Calculated properties

Formula & System & Theory & Average length of the stretching bonds [Å] & Cartesian harmonic force constant k coupling the two atoms along their bond [eV/Å²] & Contribution of the assigned motion to the band [%] \\
\hline
α-cristobalite SiO$_2$(101) with a single-silanol density of 4.9 nm⁻² & band of the antisymmetric Al-O stretch of OH bonded to Al (one mode per cell) at the reacting site before the step Al-O-H* + HfCl4 → Al-O-HfCl3* + HCl (earlier: AlMe3 monomer binds at O-H and loses Me as CH4, then H2O replaces the grafted group's Me with OH, releasing CH4 (twice)), slab model with a cell area of 1.6 nm² & r2SCAN+rVV10 & 1.723 & 20.5 & 61 \\